Calculated properties

Q: What does DFT-r2SCAN give for a Cu atom occupying a Pt lattice site (Cu_Pt) in cubic Pt-Ag compound PtAg3 (Pm-3m) (1 out of 8)?
A: The cell length a is 4.045 Å, the average bond length at the dopant site (12 nearest neighbors) is 2.837 Å and the ΔV_atom/V_atom is -0.500 %.

Task: estimate the DFT-r2SCAN result for Au substituting for Cd (next to 4 Se) in Cd3Zn2Se2Te3 (Cm) (1 in 9).
Answer: substitutional energy 2.30 eV

Q: What does vdW-DF3-opt1 give for a Mg atom occupying a Pd lattice site (Mg_Pd) in hexagonal palladium monotelluride (1 out of 16)?
A: The DOS near EF (about ±0.4 eV) is 0.519 states/eV per atom.

Task: estimate the DFT-r2SCAN result for D0a TiCu3.
Answer: cell length a 4.270 Å, b 5.387 Å, cell length c 4.382 Å, density 7.858 g/cm3, mean NN distance 2.517 Å and shortest interatomic distance 2.504 Å